Simulation summary

formula  functional  calculated lowest direct bandgap [eV]  calculated fundamental gap including spin–orbit effects [eV]  calculated lowest direct bandgap including spin-orbit interaction [eV]
half-Heusler ThRhSb  HSE06 hybrid DFT  1.66  1.15  1.61